First-principles data

With DFT (PBE), we obtain for a (001)-oriented surface of TiSiGe [P2/c, #13] (9.0-Å-thick slab) a vacuum work function of 4.6 eV.
Calculations on a (110)-oriented surface of L10 PdAu (12.0-Å-thick slab) with DFT (r2SCAN) yield a vacuum work function of 5.3 eV.